fcc Rh Σ5 (210)[001] symmetric tilt grain boundary with Zn segregant, boundary loaded with 1.24 solute atoms per nm² by r²SCAN (remark: this method missed its lab check) → ΔE_seg of the lowest-energy segregation site vs. the most stable bulk Rh site (negative = favourable) -0.25 eV